First-principles data

r²SCAN gives Pd5CaSe (P4/mmm) a lowest zone-center optical phonon frequency (negative if imaginary) of 83.81 1/cm. r2SCAN+D3(BJ) predicts that W2SSe3 (P-6m2) has a lattice parameter along the a axis of 3.264 angstrom, a c of 25.82 angstrom, a mass per unit volume of 8.873 g cm⁻³ and a mean nearest-neighbor separation of 2.500 angstrom. vdW-DF-cx gives MgZnSn2O6 (R3) an electron band mass of 0.22 m_0. PBEsol gives Sr$_3$ZrTi$_2$O$_9$ (#123) (+2% (110) biaxial strain) a strain energy of 10.00 meV per atom and an average of the two in-plane principal stresses (tension taken as positive) of 6.386 GPa. HSE06@PBE predicts that Al$_2$InN$_3$ (#164) (+2% (0001) biaxial strain) has a calculated bandgap energy of 3.21 eV. PBEsol gives CsTlNb$_2$O$_7$ (#123) (remark: doubtful) a density of electronic states g(E) within roughly 0.4 eV on either side of the Fermi level of 0.289 states/eV per atom. LDA predicts that AlPO4 (P3121) (on the lattice of FePO4) (remark: doubtful) has a directionally averaged hole effective mass (harmonic mean) of 3.382 m_0. PET-MAD-S 1.6+D3(BJ) (machine-learned potential) gives WMoS$_3$Te (#156) (remark: without LO-TO splitting) a highest-frequency Γ mode without LO–TO splitting of 433 1/cm.